DFT results

Calculations on YSc2Sb (space group Cmcm) with r²SCAN+rVV10 yield a (ρλ)_max (worst transport axis) of 66.6 ×10⁻¹⁶ Ω m².